Computed values

compound, symmetry, system, theory, result
Bi6VO12, R-3, -, DFT-r2SCAN, shear modulus G 25 GPa; tensile modulus 69 GPa
tetragonal AgCuCdGeSe4, I-4, "neutral Cd vacancy, Cd-rich limit", r2SCAN+rVV10, formation energy 1.71 eV
orthorhombic TlGaO3, Pnma, -, DD-RSH-CAM with spin-orbit coupling, calculated band-gap energy 2.14 eV
rhombohedral ordered SrGa0.5Al0.5, R3m, -, r2SCAN+rVV10, density ρ 3.22 g/cc; cohesive energy 3.04 eV/atom